Simulation summary

HgCd3S3Se [P3m1] by DFT (PBE) => formation energy per atom -0.51 eV atom⁻¹
NaBaZrBiO6 [P42/mmc] by DFT (r2SCAN) => energy relative to the F-43m ordering 1.160 meV/atom
InGaAlP3 [Cm], -0.5% axial strain in the [010] direction by PET-MAD-S 1.6 (machine-learned potential) => E_strained − E_unstrained 0.199 meV/atom, uniaxial tensile stress (negative in compression) -0.562 GPa
MgMnC2O6 [R-3] by DFT (PBEsol) => C44 45.25 GPa, maximum local spin moment 4.165 μB, ν_H 0.290, polycrystalline longitudinal sound velocity 7.314 km/s, isotropic aggregate V_S 3.974 km/s, θ_D from elastic constants 619.4 K
antiperovskite Sr3SnO [Pm-3m], -1% uniaxial strain along [110] by PBE+D3(BJ) => mean atomic volume 26.7 Å^3/atom
CSi7 [R3] by DFT (LDA) => mean atomic volume 15.3 Å^3/atom
alpha-LiFeO2-type lithium indate, P = 10 GPa by DFT (PBEsol) => ε(0) 16.2
CaCuAlSb2 [P3m1], (0001) plane strained biaxially by -0.75% by vdW-DF-C09 => density of states within about 0.2 eV of the Fermi energy 0.083 states/eV per atom, E_strained − E_unstrained 1.187 meV/atom, average in-plane stress (σ_xx + σ_yy)/2 (tensile > 0) -0.998 GPa